DFT results

| Crystal | Symmetry | System | Theory | Remark | Result | lab value |
|---|---|---|---|---|---|---|
| Au<sub>2</sub>BaGeSe<sub>4</sub> | I222 | - | r2SCAN+rVV10 | - | volume 27.6 A^3/atom | - |
| chalcopyrite CdP<sub>2</sub>Sn | - | - | r2SCAN | - | mass per unit volume 4.77 g cm⁻³; decomposition energy (negative if stable) -26 meV/atom; E<sub>coh</sub> 2.95 eV atom⁻¹ | density 4.86 g/cm³ (chalcopyrite, from lattice constants) |
| Y3HgTe2 | P-3m1 | - | r2SCAN+rVV10 | - | ΔH<sub>f</sub> -1.24 eV atom⁻¹ | - |
| Pm-3m ZrRh3(100) on C2/m Al2O3(100) | - | - | r2SCAN+rVV10 with HSE06 band edges | this method failed a lab check: a barrier's change between two metals on one substrate | n-type barrier height 1.77 eV; p-type barrier height 4.87 eV | - |
| zinc(0001) bonded to sodium fluoride (001) (rock salt type) | - | - | r2SCAN+rVV10 with HSE06 band edges | - | n-type barrier height 3.65 eV | - |
| a-Al<sub>2</sub>O<sub>3</sub>/W<sub>3</sub>Bi interface | - | - | r2SCAN with HSE06 band edges | a learned potential made the glass; doubtful | p-type barrier height 4.23 eV | - |
| chalcopyrite MgSiAs2 | I-42d | (103) surface | r2SCAN+rVV10 | - | surface formation energy 0.97 J m⁻² | - |
| P63/mmc Hf(10-10) on Pna21 CdP2(100), fit 2 | - | - | r2SCAN+rVV10 | this method failed a lab check: work of separation | work of separation per unit area 2.62 J m⁻² | - |
| film of platinum dioxide (100) on aluminum arsenide (110) | - | - | r2SCAN+rVV10 with HSE06 band edges | - | VBO (PtO<sub>2</sub> − AlAs) 0.0724 eV; CBO (PtO<sub>2</sub> − AlAs) 0.206 eV | - |
| aluminum diboride (0001) covered by magnesium(0001) | - | - | r2SCAN+rVV10 | - | work of separation per unit area 2.71 J m⁻²; shortest interatomic distance across the interface 2.42 angstrom; Φ(Mg) − Φ(AlB<sub>2</sub>) -2.19 eV | - |
| In<sub>0.25</sub>Al<sub>0.625</sub>Ga<sub>0.125</sub>As<sub>0.625</sub>P<sub>0.375</sub>/In<sub>0.3125</sub>Ga<sub>0.6875</sub>As, strained to In<sub>0.5625</sub>Al<sub>0.4375</sub>P (001) | - | - | HSE06 with spin–orbit coupling | - | CBO (In<sub>0.3125</sub>Ga<sub>0.6875</sub>As − In<sub>0.25</sub>Al<sub>0.625</sub>Ga<sub>0.125</sub>As<sub>0.625</sub>P<sub>0.375</sub>) -0.543 eV; VBO (In<sub>0.25</sub>Al<sub>0.625</sub>Ga<sub>0.125</sub>As<sub>0.625</sub>P<sub>0.375</sub> − In<sub>0.3125</sub>Ga<sub>0.6875</sub>As) -0.564 eV; computed band gap E<sub>g</sub> of In<sub>0.25</sub>Al<sub>0.625</sub>Ga<sub>0.125</sub>As<sub>0.625</sub>P<sub>0.375</sub> 1.96 eV; computed band gap E<sub>g</sub> of In<sub>0.3125</sub>Ga<sub>0.6875</sub>As 0.849 eV | - |
| P6422 TaSi2(0001) on P-3m1 HfSe2(0001) | - | - | r2SCAN+rVV10 with HSE06 band edges | this method failed a lab check: a barrier's change between two metals on one substrate | n-type barrier height 0.168 eV; p-type barrier height 0.831 eV | - |
| film of scandium(III) selenide (001) on gallium arsenide (110) | - | - | r2SCAN+rVV10 with HSE06 band edges | - | VBO (Sc<sub>2</sub>Se<sub>3</sub> − GaAs) -0.722 eV; CBO (Sc<sub>2</sub>Se<sub>3</sub> − GaAs) -0.779 eV | - |
| zinc(0001) bonded to titanium dioxide (101) (anatase structure) | - | - | r2SCAN+rVV10 with HSE06 band edges | - | n-type barrier height 0.122 eV | - |
| Er on AlAs(001) | - | - | r2SCAN | - | specific interface energy γ<sub>i</sub> -2.81 J m⁻² | - |
| indium monoselenide (0001) [P6<sub>3</sub>/mmc] covered by AlTi<sub>4</sub>N<sub>3</sub>(0001) | - | - | r2SCAN+rVV10 | - | shortest interatomic distance across the interface 2.45 angstrom; interface dipole -0.255 eV | - |
| hafnium oxide (010) [Pbca] covered by sodium fluoride (100) | - | - | r2SCAN+rVV10 | - | work of separation per unit area 0.826 J m⁻²; shortest interatomic distance across the interface 2.06 angstrom; interface dipole -2.83 eV | - |
| iridium(001) bonded to thorium dioxide (110) (fluorite type) | - | - | r2SCAN+rVV10 | - | equilibrium interfacial distance d<sub>0</sub> 2.26 angstrom | - |
| silicon(111) covered by Ca<sub>4</sub>P<sub>2</sub>O(001) | - | - | r2SCAN+rVV10 | - | shortest interatomic distance across the interface 2.38 angstrom | - |
| CMgN<sub>2</sub> | R-3m | - | r2SCAN | - | net magnetization 0.00 μ_B/atom | - |
| tin diselenide/phosphorene bilayer | - | - | r2SCAN+rVV10 | unreliable, as it has next to no gap | interlayer binding energy 16.2 meV Å⁻²; interlayer distance d 3.44 angstrom; interface dipole 0.101 eV | - |
| Al<sub>2</sub>Au<sub>2</sub>Sr | I4/mmm | - | r2SCAN | - | ΔH<sub>f</sub> -0.70 eV atom⁻¹ | - |
| Y<sub>2</sub>MoO<sub>6</sub>(110) covered by nickel monosilicide (001) | - | - | r2SCAN+rVV10 | - | shortest interatomic distance across the interface 1.64 angstrom; interface dipole -1.08 eV | - |
| copper(111) bonded to Sn-terminated calcium stannate (010) (orthorhombic perovskite type) | - | - | r2SCAN+rVV10 with HSE06 band edges | - | n-type barrier height 1.35 eV | - |
| Fm-3m HfO2(110) on F-43m InAs(110) | - | - | r2SCAN+rVV10 with HSE06 band edges | - | VBO (HfO<sub>2</sub> − InAs) -2.71 eV; CBO (HfO<sub>2</sub> − InAs) 2.43 eV | - |
| barium stannate (110) covered by Ba<sub>3</sub>As<sub>14</sub>(010) | - | - | r2SCAN+rVV10 | - | work of separation per unit area 0.921 J m⁻²; shortest interatomic distance across the interface 1.90 angstrom; interface dipole 0.551 eV | - |
| molybdenum diselenide (0001) covered by BaAgP(10-12), fit 2 | - | - | r2SCAN+rVV10 | - | work of separation per unit area 0.595 J m⁻²; shortest interatomic distance across the interface 2.93 angstrom; interface dipole -1.26 eV | - |
| calcium metaborate (001) covered by hexagonal molybdenum disulfide (0001) | - | - | r2SCAN+rVV10 | - | work of separation per unit area 0.287 J m⁻²; shortest interatomic distance across the interface 2.97 angstrom; interface dipole -0.102 eV | - |
| Ba<sub>2</sub>Ga<sub>3</sub>Ge | P3m1 | - | r2SCAN | - | mass per unit volume 5.42 g cm⁻³; E<sub>coh</sub> 3.36 eV atom⁻¹; N(E<sub>F</sub>) 0.349 per eV per atom | - |
| I4/mcm W5Si3(100) on Im-3m Ta(110) | - | - | r2SCAN+rVV10 | - | work of separation per unit area 3.66 J m⁻²; shortest interatomic distance across the interface 2.49 angstrom; Φ(W<sub>5</sub>Si<sub>3</sub>) − Φ(Ta) -0.646 eV | - |
| film of hafnium disulfide (0001) on tetragonal zirconia(101) | - | - | r2SCAN+rVV10 with HSE06 band edges | - | VBO (HfS<sub>2</sub> − ZrO<sub>2</sub>) 0.821 eV; CBO (HfS<sub>2</sub> − ZrO<sub>2</sub>) -3.03 eV | - |
| Cu<sub>2</sub>CdGeTe<sub>4</sub>(001) covered by tungsten monoboride (001) | - | - | r2SCAN+rVV10 | this method failed a lab check: work of separation | work of separation per unit area 1.35 J m⁻² | - |